DFT results

When the point defect Y$_{\mathrm{Ge}}$ in diamond-cubic Ge (at the measured lattice, charge 0, spin 1/2, about C3v symmetry, nucleus: Ge with 4 Ge at 2.46 to 2.52 Å, 2.52 Å from the atom with the most spin, mean of 3 alike) is calculated with HSE06 (remark: this charge is never the stable one; probably depends on the cell's size; sensitive to the k-mesh; the isotropic part lacks core polarization), the a$_{iso}$(⁷³Ge) is -11.1 MHz and the ⁷³Ge axial hyperfine parameter b (defined by A∥ = a + 2b) is -1.64 MHz.
We ran r2SCAN on HSE06 geometries on Au on Ge's site in rutile GeO2 (P42/mnm) (charge -1, spin 1, about D2h symmetry, nucleus: Ge with 6 O at 1.82 to 1.94 Å, 2.92 Å from the atom with the most spin, mean of 2 alike) (remark: the isotropic part lacks core polarization) and found that its a$_{iso}$(⁷³Ge) is 4.64 MHz and its ⁷³Ge axial hyperfine parameter b (defined by A∥ = a + 2b) is -0.10 MHz.
We ran r2SCAN on HSE06 geometries on Au on Si's site in zinc-blende SiGe (F-43m) (an ordered alloy, charge +1, spin 1, about C1 symmetry, nucleus: Ge with 3 Si at 2.38 to 2.41 Å and 1 Au at 2.49 Å, 2.49 Å from the atom with the most spin) (remark: the ground state is unsure; the isotropic part lacks core polarization) and found that its a$_{iso}$(⁷³Ge) is -14.2 MHz and its ⁷³Ge axial hyperfine parameter b (defined by A∥ = a + 2b) is -5.71 MHz.